DFT results

We ran AM05 on tetragonal LaO₂ (I4₁/amd) (remark: doubtful: it includes the strain energy of another functional's geometry) and found that its energy relative to the Immm structure is 400.1 meV/atom.